Computed values

LaMn₂GeSi (I4mm), (1 0 0) surface, 6.0-Å-thick slab by SevenNet-0 (machine-learned potential) => γ_surf 1.34 J/m2
Cd4S3Se (C2/m), (010) surface, 3.9 Å film by HSE06 (remark: doubtful: it includes the strain energy of another functional's geometry) => γ_surf 0.39 J/m2
HfMoSb4 (Cm), (010) surface, 7.2 Å film by r2SCAN => γ_surf 1.23 J/m2
Cs₂PuO₂Cl₄ (C2/m), (0 0 1) surface, 17.7-Å-thick slab by r2SCAN (remark: doubtful: it includes the strain energy of another functional's geometry) => γ_surf -0.08 J/m2
TiV₂Ir (Ama2), (1 1 0) surface, 7.8-Å-thick slab by PET-OMAD-S (machine-learned potential) => γ_surf 2.90 J/m2
IrCuB (Fdd2), (0 1 0) surface, 9.9-Å-thick slab by PBEsol => γ_surf 2.13 J/m2
ZrNiCuAl (F-43m), (110) surface, 6.5 Å film by EAM (force field) => γ_surf 1.66 J/m2
Y₆Al₂C (Fm3̄m), (1 1 1) surface, 11.1-Å-thick slab by PET-OMat-S (machine-learned potential) => γ_surf 0.85 J/m2